First-principles data

crystal; symmetry; system; theory; remark; ΔE_f [eV]
Y2Ir4GeSi3; P-4m2; neutral Ir vacancy (site 1 of 3), 30-atom cell, from the pure elements; PET-OMat-S (machine-learned potential); -; 2.45
ZrPS; C2/m; neutral Zr interstitial, 30-atom cell, from the pure elements; SOGGA; doubtful: it includes the strain energy of another functional's geometry; -0.05
Cu6Pd6La; C2/m, No. 12; neutral vacant Pd site (Va_Pd) (site 2 of 3), 26-atom cell, from the pure elements; PBEsol; -; 1.55
Al5Ru; I4/mcm, No. 140; neutral vacant Al site (Va_Al) (2-fold site), 24-atom cell, Ru-rich; HSE06; doubtful: it includes the strain energy of another functional's geometry; 1.94